Relaxed structures from a DFT study of interstitial Ag at the Cd core of the Frank partial of interstitial type in CdTe (F-43m)

They can include metastable forms and reference structures, such as a clean host or a free molecule. Learned potentials proposed many of the starting structures, and made any amorphous part.

The defect in the dipole's cell (AgCd312Te312, charge +3), relaxed in r2SCAN:
625
Lattice="24.1519 -24.6526 0.0031 23.9229 24.6526 -0.1369 0 0 18.5481" pbc="T T T"
Cd 44.401 -1.416 -0.115
Te 30.961 -0.49 -0.085
Te 22.642 -0.442 -0.051
Cd 25.346 0.479 -0.065
Te 44.234 1.391 -0.112
Cd 41.573 2.283 -0.081
Ag 37.139 2.679 -0.11
Te 25.314 3.327 -0.075
Te 41.405 5.072 -0.103
Te 19.883 7.134 -0.065
Te 28.039 7.119 -0.099
Cd 22.6 8.016 -0.08
Te 35.966 8.065 -0.108
Cd 38.562 9.348 -0.119
Te 22.699 10.865 -0.086
Te 30.761 11.059 -0.117
Te 14.66 11.616 -0.062
Cd 25.386 11.806 -0.099
Cd 17.436 12.163 -0.072
Cd 33.283 12.416 -0.126
Te 25.445 14.646 -0.104
Te 17.417 15 -0.083
Cd 20.166 15.697 -0.094
Cd 28.1 15.657 -0.112
Te 20.168 18.521 -0.101
Te 28.098 18.49 -0.117
Cd 22.852 19.428 -0.12
Cd 25.461 -22.218 0.013
Te 25.29 -19.398 -0.005
Cd 20.111 -18.507 0.013
Cd 27.931 -18.429 -0.012
Te 20.013 -15.703 -0.003
Te 27.929 -15.611 -0.016
Cd 30.622 -14.775 -0.017
Cd 22.651 -14.648 -0.014
Te 14.709 -12.483 0.027
Te 30.635 -11.953 -0.03
Te 22.651 -11.817 -0.018
Cd 33.405 -11.394 -0.031
Cd 17.286 -11.224 0.005
Cd 25.319 -10.84 -0.028
Te 9.513 -9.414 0.012
Te 33.374 -8.524 -0.039
Te 17.384 -8.386 0.001
Cd 12.07 -8.117 0.032
Te 25.364 -7.996 -0.036
Cd 19.963 -7.149 -0.018
Cd 28.059 -7.096 -0.049
Cd 6.788 -5.086 0.029
Te 19.995 -4.291 -0.022
Te 28.151 -4.235 -0.05
Cd 22.665 -3.298 -0.037
Te 6.726 -2.268 0.016
Cd 4.07 -1.378 0.014
Cd 17.074 0.316 -0.031
Te 17.032 3.324 0.017
Cd 19.753 4.252 -0.044
Te 11.87 8.549 0.025
Cd 14.71 8.742 -0.037
Te 12.241 -5.297 0.06
Cd 11.831 5.789 0.302
Te 8.072 1.571 2.023
Cd 13.682 -1.007 2.099
Te 40.262 -5.823 2.21
Cd 43.026 -5.163 2.212
Te 16.029 -4.656 2.244
Te 32.178 -4.48 2.239
Te 43.067 -2.345 2.193
Cd 40.465 -1.369 2.172
Cd 8.065 -1.224 2.247
Te 26.781 -0.445 2.243
Te 35.191 -0.356 2.191
Cd 29.478 0.466 2.216
Te 40.176 1.397 2.22
Cd 5.37 2.402 2.206
Cd 45.502 2.398 2.187
Te 29.443 3.333 2.217
Te 12.871 4.103 2.24
Te 37.333 4.431 2.161
Cd 32.064 4.46 2.179
Cd 39.953 5.731 2.2
Te 23.975 7.088 2.241
Te 32.076 7.316 2.193
Cd 26.665 8.047 2.228
Cd 34.514 8.824 2.195
Te 26.746 10.89 2.222
Te 18.667 11.066 2.246
Te 34.682 11.638 2.198
Cd 21.394 11.857 2.233
Cd 29.398 11.942 2.218
Te 21.44 14.695 2.225
Te 29.474 14.786 2.209
Cd 24.128 15.608 2.212
Cd 16.112 15.993 2.228
Cd 32.06 15.997 2.216
Te 24.128 18.441 2.202
Cd 26.78 19.433 2.2
Cd 24.136 23.234 2.189
Te 24.198 -23.252 2.305
Te 21.4 -19.443 2.331
Te 29.202 -19.438 2.292
Cd 24.03 -18.412 2.319
Te 16.012 -16.105 2.334
Te 31.93 -15.752 2.289
Te 23.968 -15.59 2.308
Cd 18.616 -14.905 2.321
Cd 26.627 -14.627 2.296
Te 34.705 -12.373 2.308
Te 18.67 -12.073 2.316
Te 26.642 -11.796 2.293
Cd 13.308 -11.692 2.342
Cd 21.283 -10.922 2.301
Cd 29.343 -10.943 2.286
Te 37.457 -9.098 2.253
Te 21.337 -8.074 2.295
Te 29.367 -8.095 2.276
Cd 15.969 -7.507 2.287
Cd 32.102 -7.4 2.261
Cd 24.002 -7.074 2.286
Te 8.241 -5.83 2.329
Cd 34.967 -4.554 2.252
Te 24.065 -4.222 2.274
Cd 18.587 -3.385 2.297
Cd 26.758 -3.302 2.265
Te 2.845 -2.386 2.341
Te 18.531 -0.503 2.292
Cd 21.227 0.479 2.267
Te 21.179 3.338 2.273
Cd 23.903 4.24 2.251
Cd 15.657 4.576 2.261
Cd 7.7 6.09 2.288
Te 15.856 7.495 2.271
Cd 18.606 8.205 2.254
Cd 13.364 12.678 2.256
Te 13.445 -8.866 2.37
Cd 10.817 -4.571 2.377
Cd 10.547 9.449 2.377
Te 10.882 -1.735 2.458
Cd 37.353 1.605 2.81
Cd 33.345 0.803 3.996
Te 38.993 -2.128 4.486
Cd 44.403 -1.418 4.495
Te 30.919 -0.504 4.539
Te 44.25 1.385 4.499
Te 3.988 1.457 4.506
Cd 41.593 2.221 4.536
Cd 8.976 2.371 4.548
Te 33.487 3.576 4.529
Cd 28.024 4.273 4.537
Te 41.382 5.03 4.508
Cd 35.838 5.246 4.493
Cd 11.793 5.458 4.454
Te 28.057 7.119 4.545
Te 35.965 8.044 4.479
Cd 38.532 9.351 4.497
Te 30.775 11.039 4.536
Cd 25.386 11.817 4.539
Te 25.447 14.659 4.532
Te 17.4 14.979 4.544
Cd 20.147 15.686 4.538
Cd 28.104 15.672 4.526
Te 20.154 18.512 4.523
Te 28.12 18.508 4.512
Cd 22.84 19.414 4.52
Te 22.863 22.245 4.502
Cd 25.491 -22.236 4.587
Te 25.299 -19.411 4.631
Cd 20.076 -18.522 4.64
Cd 27.94 -18.439 4.612
Te 20.009 -15.715 4.639
Te 27.922 -15.618 4.608
Cd 30.611 -14.778 4.588
Cd 22.644 -14.647 4.626
Te 14.717 -12.484 4.644
Te 30.631 -11.953 4.602
Te 22.649 -11.815 4.623
Cd 33.391 -11.357 4.618
Cd 17.283 -11.201 4.619
Cd 25.318 -10.839 4.614
Te 33.369 -8.498 4.581
Te 17.367 -8.362 4.602
Cd 36.168 -8.115 4.606
Te 25.37 -7.994 4.606
Cd 19.96 -7.161 4.611
Cd 28.066 -7.091 4.603
Cd 6.809 -5.044 4.621
Cd 38.98 -4.95 4.563
Te 20.006 -4.303 4.595
Te 28.162 -4.229 4.58
Cd 14.712 -3.907 4.635
Cd 30.901 -3.428 4.583
Cd 22.672 -3.296 4.587
Te 6.831 -2.218 4.589
Cd 4.147 -1.359 4.635
Te 22.663 -0.441 4.573
Cd 17.118 0.409 4.616
Cd 25.371 0.478 4.569
Te 25.327 3.326 4.565
Te 16.985 3.363 4.578
Cd 19.734 4.253 4.582
Te 8.983 5.176 4.612
Te 19.881 7.135 4.574
Cd 22.599 8.017 4.561
Cd 30.705 8.183 4.551
Te 11.854 8.308 4.63
Cd 14.662 8.713 4.574
Te 22.701 10.868 4.551
Te 14.623 11.584 4.583
Cd 17.402 12.137 4.558
Cd 33.312 12.372 4.555
Te 9.525 -9.448 4.676
Cd 12.05 -8.081 4.696
Te 36.156 -5.214 4.676
Te 14.595 -1.053 4.688
Te 12.157 -5.251 4.763
Te 11.719 1.775 4.949
Cd 36.865 -0.349 4.954
Cd 11.549 -1.083 5.086
Cd 37.831 2.13 5.679
Cd 40.539 -1.389 6.698
Te 43.129 -2.361 6.826
Te 7.677 1.412 6.811
Cd 45.509 2.378 6.82
Te 37.39 4.623 6.778
Cd 39.989 5.842 6.803
Te 29.464 14.78 6.845
Cd 24.123 15.614 6.848
Cd 32.038 16.013 6.843
Te 24.132 18.448 6.84
Cd 26.788 19.442 6.825
Cd 24.136 23.255 6.812
Te 24.234 -23.227 6.923
Te 29.212 -19.387 6.94
Cd 24.007 -18.424 6.939
Te 31.916 -15.703 6.92
Te 23.967 -15.6 6.94
Cd 26.631 -14.645 6.932
Te 34.707 -12.404 6.917
Te 18.665 -12.031 6.945
Te 26.64 -11.811 6.929
Cd 29.339 -10.958 6.923
Cd 21.286 -10.906 6.941
Te 37.47 -9.107 6.928
Te 21.333 -8.061 6.933
Te 29.376 -8.111 6.914
Cd 32.122 -7.419 6.907
Cd 24 -7.066 6.921
Te 40.289 -5.861 6.879
Cd 43.039 -5.178 6.851
Te 16.113 -4.735 6.933
Te 32.143 -4.527 6.904
Te 24.058 -4.214 6.909
Cd 34.904 -3.954 6.944
Cd 18.629 -3.375 6.913
Cd 26.756 -3.302 6.895
Te 2.851 -2.373 6.933
Te 18.57 -0.499 6.91
Te 26.796 -0.445 6.885
Cd 21.252 0.482 6.888
Cd 29.5 0.488 6.878
Te 40.281 1.377 6.879
Cd 5.076 2.458 6.892
Te 21.173 3.342 6.897
Te 29.423 3.336 6.873
Cd 23.897 4.242 6.881
Cd 32.057 4.394 6.905
Cd 7.723 6.155 6.919
Te 23.978 7.088 6.876
Te 32.113 7.258 6.864
Te 15.832 7.481 6.906
Cd 26.668 8.044 6.863
Cd 18.6 8.205 6.891
Cd 34.609 8.695 6.88
Cd 10.55 9.395 6.917
Te 26.742 10.887 6.857
Te 18.658 11.064 6.878
Te 34.718 11.533 6.855
Cd 21.388 11.858 6.866
Cd 29.394 11.935 6.853
Cd 13.358 12.672 6.912
Te 21.433 14.699 6.857
Cd 16.129 15.962 6.876
Te 21.378 -19.458 6.958
Te 16.022 -16.015 6.96
Cd 18.632 -14.855 6.951
Cd 13.317 -11.743 6.975
Te 13.463 -8.915 6.984
Cd 15.998 -7.582 6.952
Te 8.18 -5.817 6.968
Cd 8.086 -1.397 6.972
Te 34.997 -0.998 7.043
Cd 15.915 4.529 6.969
Cd 10.713 -4.497 7.097
Te 12.99 4.72 7.11
Te 10.764 -1.727 7.611
Te 12.016 2.141 7.659
Te 14.554 -0.898 8.822
Cd 9.218 2.532 8.819
Te 44.212 1.407 9.138
Cd 33.305 12.376 9.15
Te 22.857 22.269 9.133
Te 30.653 -11.934 9.243
Cd 33.424 -11.358 9.238
Cd 25.317 -10.846 9.247
Te 33.401 -8.486 9.225
Te 25.359 -8.004 9.239
Cd 36.18 -8.002 9.233
Cd 28.056 -7.116 9.232
Cd 39.015 -4.889 9.205
Te 19.992 -4.295 9.248
Te 28.119 -4.257 9.218
Cd 14.69 -3.737 9.164
Cd 30.842 -3.449 9.219
Cd 22.661 -3.3 9.228
Te 39.334 -2.087 9.2
Cd 36.721 -1.368 9.249
Cd 44.382 -1.399 9.163
Te 30.882 -0.548 9.198
Te 22.644 -0.443 9.216
Cd 17.074 0.312 9.24
Cd 25.352 0.472 9.198
Te 3.935 1.441 9.241
Cd 41.586 2.379 9.168
Te 25.313 3.322 9.201
Te 33.525 3.356 9.18
Cd 19.753 4.251 9.228
Cd 28.006 4.274 9.196
Cd 35.895 4.96 9.176
Te 41.357 5.143 9.159
Te 9.061 5.272 9.23
Te 19.881 7.133 9.207
Te 28.053 7.12 9.182
Te 36.02 7.832 9.17
Cd 22.597 8.016 9.192
Cd 30.708 8.173 9.18
Cd 14.71 8.74 9.239
Cd 38.513 9.3 9.158
Te 22.693 10.866 9.184
Te 30.774 11.03 9.168
Te 14.665 11.614 9.221
Cd 25.379 11.809 9.173
Cd 17.442 12.16 9.206
Te 25.436 14.649 9.165
Te 17.422 14.996 9.203
Cd 20.167 15.702 9.181
Cd 28.09 15.661 9.159
Te 20.162 18.527 9.176
Te 28.09 18.493 9.151
Cd 22.844 19.437 9.154
Cd 25.465 -22.213 9.254
Te 25.292 -19.393 9.258
Cd 20.087 -18.501 9.273
Cd 27.932 -18.421 9.257
Te 20.011 -15.695 9.27
Te 27.938 -15.602 9.254
Cd 30.63 -14.757 9.255
Cd 22.65 -14.648 9.259
Te 14.705 -12.518 9.299
Te 22.649 -11.818 9.256
Cd 17.273 -11.239 9.277
Te 9.524 -9.45 9.285
Te 17.38 -8.397 9.273
Cd 12.074 -8.133 9.305
Cd 19.957 -7.154 9.252
Te 12.244 -5.312 9.333
Cd 6.779 -5.079 9.301
Te 36.168 -5.069 9.253
Te 6.715 -2.263 9.286
Cd 4.056 -1.376 9.278
Cd 33.522 0.462 9.315
Te 17.032 3.321 9.289
Te 11.87 8.554 9.299
Cd 11.831 5.795 9.578
Te 8.064 1.573 11.293
Cd 13.68 -1.009 11.369
Cd 45.542 2.406 11.415
Cd 34.578 8.727 11.429
Te 37.469 -9.087 11.534
Te 29.389 -8.092 11.549
Cd 32.136 -7.388 11.54
Te 40.278 -5.841 11.541
Cd 43.032 -5.177 11.508
Te 16.029 -4.663 11.517
Te 32.17 -4.495 11.526
Te 24.045 -4.227 11.546
Cd 26.737 -3.313 11.534
Te 43.137 -2.359 11.504
Cd 8.062 -1.222 11.515
Te 35.073 -0.847 11.536
Te 26.757 -0.456 11.52
Cd 21.227 0.474 11.536
Cd 29.445 0.476 11.485
Te 40.279 1.396 11.485
Cd 5.361 2.403 11.475
Te 21.175 3.334 11.545
Te 29.439 3.328 11.504
Te 12.868 4.103 11.512
Cd 23.898 4.237 11.524
Cd 32.101 4.35 11.498
Te 37.404 4.474 11.533
Cd 15.657 4.571 11.534
Cd 39.946 5.808 11.509
Te 23.971 7.086 11.511
Te 32.116 7.229 11.484
Te 15.856 7.488 11.544
Cd 26.661 8.046 11.498
Cd 18.605 8.202 11.528
Te 26.741 10.89 11.491
Te 18.668 11.061 11.524
Te 34.708 11.559 11.456
Cd 21.394 11.856 11.507
Cd 29.393 11.943 11.478
Cd 13.361 12.686 11.53
Te 21.439 14.695 11.498
Te 29.47 14.787 11.474
Cd 24.126 15.611 11.485
Cd 16.127 15.983 11.525
Cd 32.057 15.998 11.47
Te 24.127 18.443 11.47
Cd 26.778 19.436 11.47
Cd 24.13 23.232 11.461
Te 24.229 -23.252 11.555
Te 21.398 -19.439 11.583
Te 29.198 -19.436 11.562
Cd 24.029 -18.412 11.582
Te 16.016 -16.044 11.62
Te 31.93 -15.747 11.561
Te 23.975 -15.589 11.577
Cd 18.629 -14.884 11.597
Cd 26.634 -14.627 11.568
Te 34.704 -12.364 11.58
Te 18.669 -12.057 11.592
Te 26.651 -11.796 11.565
Cd 13.311 -11.717 11.613
Cd 21.284 -10.916 11.574
Cd 29.351 -10.936 11.56
Te 13.448 -8.886 11.642
Te 21.33 -8.071 11.569
Cd 15.968 -7.515 11.559
Cd 23.995 -7.078 11.558
Te 8.239 -5.83 11.592
Cd 10.816 -4.573 11.643
Cd 34.927 -3.849 11.562
Cd 18.586 -3.389 11.569
Te 2.842 -2.384 11.611
Te 18.53 -0.507 11.564
Cd 7.697 6.095 11.561
Cd 10.546 9.457 11.649
Te 10.879 -1.737 11.724
Cd 40.56 -1.358 11.682
Cd 37.867 2.041 12.841
Cd 41.775 2.285 13.687
Cd 11.788 5.456 13.727
Cd 36.148 -8.042 13.839
Te 36.103 -5.138 13.824
Cd 38.927 -4.897 13.839
Cd 30.841 -3.465 13.837
Cd 44.44 -1.423 13.816
Te 30.825 -0.553 13.813
Te 22.653 -0.444 13.85
Cd 25.359 0.474 13.846
Te 44.388 1.382 13.768
Te 3.987 1.457 13.778
Cd 8.963 2.37 13.822
Te 25.319 3.323 13.84
Te 33.561 3.425 13.825
Cd 28.014 4.269 13.821
Te 41.424 5.068 13.778
Cd 35.872 5.227 13.771
Te 19.879 7.131 13.848
Te 28.054 7.117 13.81
Cd 22.596 8.015 13.831
Te 35.951 8.038 13.799
Cd 30.704 8.182 13.781
Cd 14.66 8.705 13.845
Cd 38.514 9.345 13.795
Te 22.7 10.866 13.824
Te 30.774 11.037 13.791
Te 14.627 11.574 13.846
Cd 25.384 11.817 13.809
Cd 17.405 12.131 13.839
Cd 33.311 12.371 13.772
Te 25.447 14.659 13.802
Te 17.41 14.971 13.839
Cd 20.156 15.677 13.819
Cd 28.102 15.675 13.791
Te 20.173 18.502 13.811
Te 28.121 18.51 13.78
Cd 22.857 19.407 13.801
Te 22.897 22.236 13.794
Cd 25.487 -22.237 13.859
Te 25.294 -19.412 13.898
Cd 20.115 -18.503 13.912
Cd 27.936 -18.442 13.884
Te 20.028 -15.7 13.91
Te 27.923 -15.621 13.882
Cd 30.611 -14.778 13.863
Cd 22.662 -14.641 13.898
Te 14.713 -12.486 13.93
Te 30.635 -11.954 13.876
Te 22.65 -11.812 13.894
Cd 33.397 -11.356 13.897
Cd 17.277 -11.201 13.899
Cd 25.319 -10.845 13.884
Te 9.525 -9.448 13.926
Te 33.367 -8.501 13.865
Te 17.363 -8.362 13.88
Te 25.359 -8.003 13.877
Cd 19.956 -7.162 13.887
Cd 28.056 -7.113 13.865
Cd 6.81 -5.043 13.886
Te 20 -4.304 13.871
Te 28.111 -4.255 13.856
Cd 14.711 -3.907 13.907
Cd 22.666 -3.299 13.865
Te 6.834 -2.217 13.858
Te 38.968 -2.077 13.865
Cd 4.149 -1.359 13.904
Cd 17.117 0.405 13.889
Te 16.983 3.359 13.852
Cd 19.731 4.249 13.856
Te 8.977 5.175 13.884
Te 11.851 8.306 13.901
Cd 12.05 -8.082 13.958
Te 12.156 -5.251 14.031
Te 14.591 -1.053 13.958
Cd 36.797 -0.242 14.03
Cd 33.382 0.566 14.072
Te 11.707 1.775 14.217
Cd 11.543 -1.083 14.352
Cd 37.752 1.905 15.792
Te 40.516 1.389 16.039
Te 37.468 -9.115 16.138
Te 40.281 -5.83 16.135
Cd 43.045 -5.177 16.125
Cd 34.85 -3.972 16.093
Te 43.114 -2.365 16.114
Cd 40.507 -1.408 16.146
Te 34.83 -0.984 16.089
Te 7.667 1.411 16.088
Cd 45.542 2.386 16.136
Te 29.433 3.327 16.135
Cd 32.065 4.415 16.09
Te 37.431 4.701 16.104
Cd 40.073 5.84 16.107
Te 23.974 7.088 16.147
Te 32.087 7.282 16.115
Cd 26.664 8.046 16.126
Cd 34.529 8.788 16.11
Te 26.742 10.889 16.125
Te 34.689 11.609 16.114
Cd 21.391 11.851 16.143
Cd 29.392 11.945 16.105
Te 21.442 14.691 16.138
Te 29.465 14.788 16.11
Cd 24.132 15.606 16.125
Cd 16.12 15.99 16.149
Cd 32.042 16.014 16.096
Te 24.147 18.439 16.119
Cd 26.801 19.439 16.102
Cd 24.164 23.255 16.1
Te 24.263 -23.229 16.213
Te 21.392 -19.455 16.238
Te 29.205 -19.391 16.214
Cd 24.02 -18.425 16.218
Te 16.045 -16.017 16.238
Te 31.913 -15.71 16.195
Te 23.97 -15.601 16.217
Cd 18.649 -14.848 16.223
Cd 26.633 -14.649 16.208
Te 34.707 -12.413 16.195
Te 18.669 -12.026 16.221
Te 26.634 -11.817 16.203
Cd 13.313 -11.721 16.248
Cd 29.332 -10.969 16.196
Cd 21.291 -10.904 16.215
Te 21.332 -8.06 16.208
Te 29.358 -8.124 16.187
Cd 15.998 -7.574 16.228
Cd 32.104 -7.446 16.193
Cd 23.999 -7.067 16.195
Te 8.18 -5.815 16.234
Te 16.111 -4.728 16.209
Te 32.1 -4.556 16.161
Te 24.052 -4.216 16.189
Cd 18.629 -3.373 16.191
Cd 26.749 -3.304 16.184
Te 2.875 -2.377 16.213
Cd 8.085 -1.396 16.244
Te 18.567 -0.498 16.187
Te 26.774 -0.448 16.171
Cd 21.249 0.481 16.167
Cd 29.475 0.466 16.164
Cd 5.063 2.453 16.173
Te 21.169 3.341 16.173
Cd 23.893 4.241 16.155
Cd 15.914 4.526 16.242
Cd 7.717 6.149 16.193
Te 15.831 7.479 16.179
Cd 18.6 8.199 16.166
Cd 10.548 9.388 16.192
Te 18.661 11.057 16.157
Cd 13.359 12.666 16.165
Te 13.458 -8.896 16.258
Cd 10.713 -4.493 16.365
Te 12.988 4.714 16.381
Te 10.764 -1.723 16.879
Te 12.012 2.135 16.927
Cd 37.122 0.04 17.955
Te 14.552 -0.891 18.1
Cd 9.216 2.528 18.091
Te 36.143 -5.197 18.367
Cd 38.96 -4.879 18.436
Cd 14.688 -3.73 18.439
Te 38.965 -2.045 18.423
Cd 33.618 0.586 18.441
Te 33.521 3.493 18.407
Cd 35.778 5.296 18.396
Cd 30.672 8.209 18.421
Te 22.874 22.259 18.41
Cd 36.167 -8.098 18.452
Cd 30.873 -3.389 18.454
Te 3.933 1.438 18.529
Cd 28.013 4.271 18.453
Te 9.06 5.268 18.502
